Calculated properties

rev-vdW-DF2//r²SCAN+rVV10 gives the reaction AsH3(g) → AsH2* + H* (dissociative adsorption; AsH2 goes to the Si adatom and H to the Si rest atom) at an adatom and the nearest rest atom (bare Si and bare Si) on adatom-reconstructed clean Si(111)-2×2 (1.54 nm² cell) (remark: not checked against measurements) an adsorption energy before reaction, E(adsorbed) − E(separated) of -0.23 eV and a product energy referenced to the separated reactants of -1.89 eV.

RPBE//r²SCAN+rVV10 predicts that the ligand transfer O* + Htfac → O-H* + tfac* (tfac = trifluoroacetylacetonate), which hands tfac to a top Si atom (originally bonded to 4 O) on amorphous SiO2 containing 1.4 free OH per nm² (1.45 nm² cell) (remark: not checked against measurements; one patch of a glass that a learned potential made; the site is in a strained three-membered ring; the surface is metastable, as it has a lower form) has an E_ads of the reactant prior to reaction (more negative = stronger binding) of 0.19 eV and a reaction energy (from the separated reactants to the product, in the surface's lowest form found) of -0.15 eV.